DFT results

hydroxylated α-Al2O3(0001), with 15.3 bridging OH per nm², surface O atom (bonded to H and 2 Al, and to Hf of the adsorbate; 0.1 Å above the adsorbate-free surface's top heavy atom; one of 2 alike) beside the adsorbed product of the step O-H* + Hf(OMe)4 → O-Hf(OMe)3* + MeOH, coverage 0.73 per nm² by r²SCAN+rVV10 (remark: the product may have lower forms) -> r(O-H) 0.97 Å, smallest bonded O–Al distance 1.87 Å, longest O-Al bond distance 2.07 Å, bond length between surface O and adsorbate Hf 2.28 Å
HfO2/Si(001) interface, Si atom (bonded to 1 O at 1.67 Å, 2 Si at 2.39 to 2.45 Å and 1 Hf at 2.93 Å; 1.4 Å from the defect's centre; 0.2 Å into the Si from the interface) at an O vacancy (charge 0; 0.9 Å into the amorphous HfO2 from the interface) in a stack by r²SCAN ΔSCF on HSE06 geometries (remark: atoms' shifts narrowly missed their lab check; one small model of the interface; the frozen core made Si's shifts 12% too large in test molecules) -> ΔBE(Si 2p) vs. the interior mean of defect-free Si 0.20 eV
Mo(110) with half a monolayer of O adsorbed at three-fold hollows in a (2×1) pattern, N atom (bonded to 2 C, and to 2 Mo of the surface) of intact adsorbed pyridine, coverage 0.89 per nm² by r²SCAN on r²SCAN+rVV10 geometries -> ground-state Bader charge of N -1.35 e, final-state partial charge on N from Bader analysis, including the charge of the core hole -1.26 e, change in adsorbate Bader electron population from the ground state to the core-hole state (overestimates electron transfer) 0.89
gas-phase reaction TaF4Cl⁻ → TaF4 + Cl⁻ by ωB97M-V//ωB97X-D3(BJ) (remark: not checked against measurements) -> ΔE of dissociation at 0 K 2.23 eV
isolated system of one neutral rhodium atom and one neutral iridium atom, lowest electronic state found, the interaction energy over the bare nuclei's repulsion by scalar-relativistic r²SCAN (remark: not checked against measurements) -> screening function at an interatomic distance of 0.4 Å 0.0626, screening function at an interatomic distance of 0.45 Å 0.0488, screening function at an interatomic distance of 0.5 Å 0.0384, screening function at an interatomic distance of 0.6 Å 0.0250, screening function at an interatomic distance of 0.7 Å 0.0167, screening function at an interatomic distance of 0.8 Å 0.0111
one rhodium atom incorporated on the nickel sublattice of NiSi at 0.3 Å below the Ni/Si-terminated (111) face, axes b < a < c by r²SCAN+rVV10 on rescaled rev-vdW-DF2 geometries (remark: the same calculation in rev-vdW-DF2 missed its lab check on pure metals) -> Rh_Ni defect formation energy (μ_Rh from solid Rh, μ_Ni from ferromagnetic bulk Ni) -0.74 eV, impurity segregation energy, E(this site) − E(same site type 4.0 Å deep) -0.21 eV
tetragonal PbTiO3 [P4mm], As on Pb's site by DD-RSH-CAM (remark: a lower state may be missing; this method missed its lab check on levels) -> 0–0 transition energy for hole capture starting from charge state 0 2.81 eV, Franck–Condon relaxation energy on hole trapping by the 0 charge state 1.13 eV, ⟨ħω⟩ (h⁺ capture, initial q = 0) 77 meV, lower-bound estimate of the Huang–Rhys parameter S for hole trapping in charge state 0 14.7, crossing-point barrier for nonradiative multiphonon hole capture by the center in charge state 0 0.63 eV, emission peak energy for radiative hole capture in charge state 0 1.68 eV
bare Co(0001) surface, reaction Ru(tmm)(CO)3 → Ru(tmm)(CO)2* + CO* (Ru(tmm)(CO)3 = tricarbonyl(trimethylenemethane)ruthenium) at a full inhibitor layer of 3-hexyne (bound by hexyne → C6H9* + ½ H2; 3.4 per nm²), 1.47 nm² cell, gas at 10 Pa by transition-state theory on r²SCAN+rVV10 (remark: not checked against measurements; from a constrained structure, not a true saddle; the top may be a constrained point on the way into the layer; with estimated vibrations) -> base-10 logarithm of the per-site net rate in s⁻¹ at 150 °C, assuming no competing reactions -25.8, base-10 logarithm of the per-site net rate in s⁻¹ at 250 °C, assuming no competing reactions -21.4, base-10 logarithm of the per-site net rate in s⁻¹ at 350 °C, assuming no competing reactions -18.3
the reaction RuCl2(CO)3(g) + 3/2 O2(g) → Ru(s) + 3 CO2(g) + Cl2(g) by optB88-vdW//rev-vdW-DF2 (remark: this method missed its lab check, putting depositions too far uphill) -> electronic contribution to the reaction energy -5.48 eV, reaction free energy at 200 °C with each gas at 1 bar -6.04 eV, reaction free energy at 300 °C with each gas at 1 bar -6.17 eV, reaction free energy at 400 °C with each gas at 1 bar -6.29 eV
gas-phase reaction e + TaOBr → TaO + Br⁺ + 2e by B2GP-PLYP-D3(BJ)//ωB97X-D3(BJ) (remark: not checked against measurements; a ground state's spin is unsure) -> 0 K thermochemical threshold energy 15.39 eV
amorphous hydrogenated silicon nitride (SiN:H) with 20 atomic percent hydrogen (simulation cell Si44N62H26), one Ar atom, at one cell's bottleneck, in a ring of 7 Si and 7 N atoms, centred 1.12 Å from the nearest atom of the undisturbed glass, closest contact Ar to H 2.01 Å by rev-vdW-DF2 on r²SCAN+rVV10 geometries (remark: not checked against measurements; the glass is a bond-switching model) -> permeation activation energy EP (maximum along the most favorable pathway through the glass, measured from the free gas) 5.17 eV, migration barrier from the lowest-energy site to the highest saddle point on the most favorable path through the glass 4.63 eV
IrI2(ads) → IrI(ads) + I(ads) on the Ir(111) surface by harmonic transition-state theory on optB88-vdW//rev-vdW-DF2 (remark: the same calculation in rev-vdW-DF2 missed its lab check on barriers) -> log10(kf/s⁻¹) at 200 °C 9.7, log10(kf/s⁻¹) at 300 °C 10.2, log10(kf/s⁻¹) at 400 °C 10.5, log₁₀(k_−1/s⁻¹), reverse step, per site with θ = 1 for each reacting adsorbate, T = 300 °C 9.4
pristine (001) facet of C54-type TiSi2, surface Ti atom (bonded to 8 Si, and to C of the adsorbate; level with the adsorbate-free surface's top heavy atom) beside reacted octafluorocyclobutane (split into F (on Ti), C4F5 (on Ti) and 2 × F (on Si and Ti)), coverage 0.64 per nm² by RPBE ΔSCF on r²SCAN+rVV10 geometries (remark: its lab check passed, but had no case like this; the thin slab distorts; the surface is metastable, as it has a lower form; its calibration, in a metal, may not carry over; other products may be lower) -> Ti 2p3/2 binding energy (referenced to the Fermi level, calibrated to one measured line) 453.90 eV
amorphous InGaZnO4 of low density (4.75 g/cm³), O atom (bonded to 1 In and 2 Ga; 3.47 Å from the defect) at interstitial H (charge +1; as a hydroxyl; nearest metals Ga at 2.6 Å, In at 2.8 Å, Ga at 2.9 Å, Zn at 3.0 Å and Zn at 3.4 Å) by DFT-r2SCAN (remark: not checked against measurements; a learned potential made the glass; without the cell's charged background, about 0.2 eV higher per unit of positive charge; with the core hole its sign may differ) -> O 1s XPS binding energy shift (initial-state approximation) referenced to the mean of all O sites in the defect-free film 0.19 eV, O 1s binding energy shift in the initial-state approximation, relative to the same atom without the defect 0.07 eV
the gas-phase dissociative electron attachment e⁻ + CClBrI → CBrI⁻ + Cl by ωB97M-V//ωB97X-D3(BJ) (remark: not checked against measurements) -> 0 K thermochemical threshold energy 1.02 eV
amorphous gallium-zinc oxide (5:1 Ga:Zn), Ga atom (neighbours O at 1.85, 1.92, 1.93, 1.98 and 2.02 Å; nearest metal Ga at 2.79 Å; 4.83 Å from the defect) at an O vacancy (charge +1; the missing O was bonded to 3 Ga and 1 Zn; nearest metals Ga at 1.6 Å, Ga at 1.9 Å, Zn at 2.6 Å, Ga at 2.8 Å and Ga at 3.6 Å) by LAK on r²SCAN geometries (remark: a learned potential made the glass; this form is never the stable one in HSE06) -> s-projected atomic spin population (PAW sphere) 0.001 electrons, on-site p spin magnetisation within the PAW radius 0.001 electrons, net spin of d character in the atom's projector augmented-wave sphere 0.001 electrons
Zr(NMe2)4 adsorbed on bare Cu(111), coverage 0.67 per nm², intact by r²SCAN+rVV10 -> Q_Bader(adsorbate), net 0.12 e, Φ(with adsorbate) − Φ(without adsorbate) -1.28 eV
HfBr4 on OH/H-terminated Si(100)-(2×1), one of each per dimer, with the OH groups all on one side of the dimer row, coverage 0.85 per nm², intact by r²SCAN+rVV10 -> surface distortion energy 0.27 eV, deformation energy of the adsorbate 0.50 eV, adsorbate-surface interaction energy relative to the deformed fragments -1.94 eV, nonlocal dispersion contribution to the adsorption energy -0.46 eV, ΔZPVE upon adsorption 0.01 eV, largest harmonic wavenumber of the adsorbed species 257 cm^-1
decomposition of surface-bound SiC to surface-bound carbon and silicon atoms on aluminum/cobalt-terminated CoAl(110) by rev-vdW-DF2 (remark: this method missed its lab check) -> Ea from the adsorbed reactant 0.37 eV
the gas-phase dissociation CClI → CI + Cl by r²SCAN-D4//ωB97X-D3(BJ) (remark: not checked against measurements) -> ΔE_diss(0 K) 3.44 eV
gas-phase dissociation Ru(allyl)Br(CO)2⁺ → Ru(allyl)Br(CO)⁺ + CO by ωB97M-V//ωB97X-D3(BJ) (remark: not checked against measurements) -> ΔE of dissociation at 0 K 1.19 eV
a-In–Ga–Zn–O with cation ratio In:Ga:Zn = 4:2:3, O atom (neighbours Ga at 1.94 Å (which has 5 O), Ga at 2.00 Å (5 O), In at 2.18 Å (5 O), In at 2.22 Å (6 O)), defect-free, quenched sample 1 by DFT-r2SCAN (remark: not checked against measurements; a learned potential made the glass) -> O 1s XPS binding energy shift (initial-state approximation) referenced to the mean of all O sites in the defect-free film -0.12 eV
gas-phase dissociative electron attachment e⁻ + MeOH → CH2OH⁻ + H, parent molecule: methanol by r²SCAN-D4//ωB97X-D3(BJ) (remark: not checked against measurements) -> 0 K thermochemical threshold energy 4.27 eV
dissociative attachment of a free electron to an isolated RhBr molecule producing Rh and Br⁻ by B2GP-PLYP-D3(BJ)//ωB97X-D3(BJ) (remark: not checked against measurements; a ground state's spin is unsure; an atom's spin-orbit lowering may be too small) -> 0 K thermochemical threshold energy -0.17 eV
aqueous [Pb(NH3)6]²⁺, pentagonal pyramidal, singlet by ωB97M-V/SMD//B3LYP-D4 with 12 explicit outer waters (remark: a species often fell apart among outer waters) -> intrinsic atomic orbital charge summed over the explicit outer waters 0.15 e
non-crystalline SiO2 with an areal fluorine density of 4.1 atoms nm⁻², reaction F* + MoCl5 → Cl* + MoFCl4, 1.45 nm² cell, gas at 10 Pa by transition-state theory on HSE06-D3(BJ)//r²SCAN+rVV10 (remark: r2SCAN+rVV10 missed its lab check on sticking probabilities; one patch of a glass that a learned potential made; the slab has a lower form) -> Arrhenius activation energy of the surface reaction starting from the adsorbed state at 250 °C 1.32 eV, log10 of the rate constant from the adsorbed state in s⁻¹ at 250 °C -0.8, log10 of the rate constant of the reverse reaction in s⁻¹ at 250 °C 7.4, log10 γ (γ = reaction probability per collision) at 250 °C -10.5
Y–Ti co-doped polar o-phase ZrO2 (Pca2_1) with Y on 6.25% and Ti on 3.12% of cation sites, compensated by vacancies on 1.56% of O sites, stress-free, one quasi-random Zr29Y2TiO63 cell, uniform polarization reversal through the tetragonal structure by r²SCAN+rVV10 -> average anion displacement relative to the cations 0.527 Å, effective charge per anion over the polarization reversal path -1.97 e
isolated system of one neutral cadmium atom and one neutral iodine atom, lowest electronic state found, positive if the I end is positive by scalar-relativistic r²SCAN -> μ(R = 0.8 Å) -0.10 D, μ(R = 0.9 Å) 0.36 D, μ(R = 1 Å) 0.97 D, μ(R = 1.1 Å) 1.35 D, μ(R = 1.2 Å) 1.24 D, μ(R = 1.3 Å) 1.01 D
gas-phase reaction e + InH2Br → InHBr + H⁺ + 2e by B2GP-PLYP-D3(BJ)//ωB97X-D3(BJ) (remark: not checked against measurements) -> 0 K thermochemical threshold energy 16.37 eV
CaF2 (111) surface, ligand transfer F* + SiCl4 → Cl* + SiFCl3, which hands Cl to a top Ca atom (originally bonded to 7 F), 1.52 nm² cell by transition-state theory on ωB97M-V//r²SCAN+rVV10 (remark: r2SCAN+rVV10 missed its lab check on barriers) -> base-10 logarithm of the forward rate per unoccupied site in s⁻¹, from the gas at 1 Torr, 150 °C 1.2, base-10 logarithm of the forward rate per unoccupied site in s⁻¹, from the gas at 1 Torr, 250 °C 1.2, base-10 logarithm of the forward rate per unoccupied site in s⁻¹, from the gas at 1 Torr, 350 °C 1.2, log10(k/s⁻¹) from the adsorbed state at 150 °C 8.1, log10(k/s⁻¹) from the adsorbed state at 250 °C 9.0, log10(k/s⁻¹) from the adsorbed state at 350 °C 9.5
BN [F-43m], W on B's site, neutral, 1 unpaired electron, 1e20 defects/cm³, 300 K, relaxation-time approximation by PBEsol (partly with r²SCAN force constants) + T-matrix and Boltzmann transport (remark: the same calculation in r2SCAN missed its lab check; leaves out scattering by the defect's spin or reorientation; from a small supercell, whose images affect the defect strongly; the force constants are rough; sensitive to a small gap between the defect's levels) -> vibrational frequency below which modes carry 50% of the phonon heat flux 12 THz, phonon mean free path (MFP) at which cumulative κ reaches 50% of the total 81 nm
isolated system of one neutral nickel atom and one neutral lutetium atom, lowest electronic state found, head-on collision, by centre-of-mass energy by scalar-relativistic MP2 (remark: not checked against measurements; less sure, as one determinant describes the pair poorly) -> classical turning point at 100 eV 1.041 Å